DFT results

PBEsol on HSE06 geometries run on α-Al2O3 (R-3c), Si on Al's site next to a vacancy of O, charge -2, spin 1/2, about C1 symmetry, nucleus: Al with 5 O at 1.79 to 2.16 Å, 2.33 Å from the atom with the most spin (remark: the isotropic part lacks core polarization) finished: isotropic ²⁷Al HFCC = 110 MHz, ²⁷Al anisotropic hyperfine constant b (A∥ = a + 2b) = 5.54 MHz
LAK on r2SCAN geometries run on low-density a-InGaZnO4 (ρ = 5.53 g/cm³), O atom (bonded to 1 Ga and 3 Zn; 2.89 Å from the defect) at an O vacancy holding one H (charge -1; as H on metal; the missing O was bonded to 1 In, 1 Ga and 1 Zn; nearest metals Zn at 1.8 Å, In at 2.4 Å, Ga at 2.8 Å, In at 2.9 Å and Zn at 3.0 Å) (remark: such values missed their lab check; a learned potential made the glass; metals trap two of the electrons, and in HSE06 such forms are almost never as stable as charge +1; includes a lasting rearrangement of the glass; the sign means little, as η is near 1) finished: C_Q(¹⁷O) = -1.89 MHz
GGA-PBEsol run on vacancy-compensated Ca-doped Pca2₁ Hf0.5Zr0.5O2, Ca on 3.12% of cation sites and vacancies on 1.56% of O sites, Zr16Hf15CaO63 SQS supercell, one configuration, matched to the polar phase's (111) plane at -1% biaxial strain, own lowest-energy orientation (remark: not checked against measurements) finished: energy relative to the polar orthorhombic Pca2_1 film = 0.0 meV per formula unit
PBE0-D3(BJ)//ωB97X-D3(BJ) run on the gas-phase dissociative ionization e⁻ + TeCl(SH) → Te(SH) + Cl⁺ + 2 e⁻ (remark: not checked against measurements) finished: reaction threshold energy from thermochemistry at 0 K = 15.58 eV
HSE06 hybrid DFT run on 2H-MoS2, substitutional beryllium on the molybdenum site, atoms exchanged with reservoirs of the pure elements (remark: a hybrid suits this metal reservoir poorly; not checked against measurements) finished: formation energy for EF in the middle of the band gap = 4.68 eV, lowest-formation-energy charge state at midgap = -1 e, formation energy at the VBM for charge state 0 = 5.05 eV, formation energy at the VBM for charge state -1 = 5.41 eV, formation energy at the VBM for charge state -2 = 6.36 eV
r2SCAN+rVV10//rev-vdW-DF2 run on the reaction Al(CH3)2* + MoO2Cl2* → Al(CH3)2Cl* + MoO2Cl* on Mo(321) (remark: this method puts whole depositions too far uphill) finished: ΔEr (each adsorbed species calculated separately) = 0.03 eV
ωB97M-V//ωB97X-D3(BJ) run on loss of CO from Ru(CO)4 to give Ru(CO)3 in the gas phase (remark: not checked against measurements) finished: ΔE_diss(0 K) = 1.61 eV
ωB97M-V//ωB97X-D3(BJ) run on gas-phase reaction SiCl(CH3)3 + HCl → SiCl2(CH3)2 + CH4 finished: enthalpy change of the reaction at 298 K = -99.7 kJ mol⁻¹, Gibbs free energy change for the reaction at 100 °C and 1 bar = -98.5 kJ mol⁻¹, Gibbs free energy change for the reaction at 200 °C and 1 bar = -97.9 kJ mol⁻¹, Gibbs free energy change for the reaction at 300 °C and 1 bar = -97.1 kJ mol⁻¹, Gibbs free energy change for the reaction at 400 °C and 1 bar = -96.2 kJ mol⁻¹
transition-state theory on optB88-vdW//r2SCAN+rVV10 run on bare W(110), bis(cyclopentadienyl)dihydridomolybdenum adsorbed on a full inhibitor layer of butanethiol (bound by BuSH → C4H9* + S* + ½ H2; 2.7 per nm²), less one molecule per cell,, 1.48 nm² cell, gas at 10 Pa (remark: not checked against measurements; with estimated vibrations) finished: base-10 logarithm of the equilibrium fractional coverage of the intact adsorbate at 250 °C, without reactions = 0.0
transition-state theory on ωB97M-V//r2SCAN+rVV10 run on methylated amorphous SiO2 with 2.8 Si-CH3/nm² and 1.4 OH/nm² (model of SiOCH), RuO4 adsorbed on a full inhibitor layer of pivalic acid (bound by tBuCOOH + OH* → C5H9O2* + H2O; 0.7 per nm²), 10 Pa gas pressure, 1.45 nm² cell (remark: not checked against measurements; one patch of a glass that a learned potential made; the slab may have a lower form; with estimated vibrations) finished: base-10 logarithm of the equilibrium fractional coverage of the intact adsorbate at 250 °C, without reactions = -6.4
r2SCAN+rVV10 on rescaled PBEsol geometries run on NiAl (Pm-3m, No. 221), step along [010] on the Al-terminated (100) surface, non-reconstructed, one atomic layer in height (remark: this method missed its lab check; not converged with the slab's thickness or the k-mesh) finished: isolated-ledge energy per unit length extrapolated from vicinal surfaces with 5.7–14.3 Å wide terraces = 13.2 meV/Å
r2SCAN meta-GGA run on TaC (Fm-3m, No. 225), platinum diffusion via vacancies, substitutional on the C site, paired with V_C (remark: this method missed its lab check) finished: activation energy for diffusion with a frozen-in vacancy concentration = 3.30 eV